Ta5Rh (No. 12); DFT (PBEsol); bulk modulus: 227 GPa
Zn2PBr (P-4m2); DFT (PBEsol); long-wavelength refractive index (mean over directions): 2.619
InTaO4 (Cmmm); DFT (r2SCAN); calculated band gap: 2.99 eV
quaternary Heusler MnCoNiSn (F-43m), -0.5% biaxial strain in the (001) plane; hybrid DFT (HSE06); volume: 14.0 Å³/atom